Calculated properties

NaBaTiBiO6 (F-43m), at 12 GPa by DFT-PBE -> volume 12.7 Å3/atom
trigonal MoNbTi₂N₄ (P3m1), +1% uniaxial strain along [1-100] by DFT-PBE -> volume 10.2 Å3/atom
trigonal Sn₄C₃Ge (P3m1) by rev-vdW-DF2 -> volume 19.0 Å3/atom
monoclinic ordered Mg₀.₂₅Zn₀.₇₅O (Pm) by rigid-ion Morse (force field) -> volume 11.7 Å3/atom
perovskite rubidium manganese fluoride (Pm3̄m), -2% biaxial strain in the (001) plane by CHGNet 0.3.0 (machine-learned potential) -> volume 15.5 Å3/atom
cubic MoZrBa₂O₆ (Fm3̄m) by SevenNet-l3i5 (machine-learned potential) -> volume 14.8 Å3/atom
cubic Zn₂Pt (Fm3̄m) by PET-OMat-S (machine-learned potential) -> volume 17.8 Å3/atom
TiVC (P3m1) by DFT-PBEsol -> volume 11.6 Å3/atom
SnTi2SiO8 (Cmm2) by r2SCAN+rVV10 -> volume 10.1 Å3/atom
orthorhombic SnPbSTe (Pmm2), -0.5% biaxial strain in the (001) plane by DFT-r2SCAN -> volume 31.0 Å3/atom
tetragonal PbLa₂S₄ (I4̄2d) by DFT-PBE -> volume 24.4 Å3/atom
zinc-blende Si₀.₅Sn₀.₅ by DFT (LDA) -> volume 25.9 Å3/atom
Mn2Co3Pt3 (Pmm2) by PET-OMat-S (machine-learned potential) -> volume 13.1 Å3/atom
Ta2NbSi6 (C222), +0.8% biaxial strain in the (100) plane by DFT-PBE -> volume 14.9 Å3/atom
orthorhombic SiGe₂ (Pnnm) by PET-OMAD-S (machine-learned potential) (remark: doubtful: it relaxed to a cell whose proportions differ from the given one's by over 8%) -> volume 17.8 Å3/atom
orthorhombic Nb₄CN₃ (Amm2), Amm2 order by MACE-MPA-0 (machine-learned potential) -> volume 11.1 Å3/atom